First-principles data

InMnGaF₆ [P312, no. 149], +3% biaxial (0001) strain at constant perpendicular cell length | DFT-r2SCAN | maximum site-projected spin moment: 4.472 μ_B | energy difference ΔE with respect to the unstrained lattice: 11.23 meV/atom | average of the two in-plane principal stresses (tension taken as positive): 3.457 GPa